With GGA-PBEsol, we obtain for Hf0.5Zr0.5O2 in the tetragonal P42/nmc phase with 9.38% gallium and 9.38% vanadium substitution on the cation sublattice (zero stress, one Hf13Zr13Ga3V3O64 special quasirandom structure (SQS)) (remark: not checked against measurements; the tetragonal cell is distorted, and is tetragonal only on average) a mean optical permittivity of 5.48.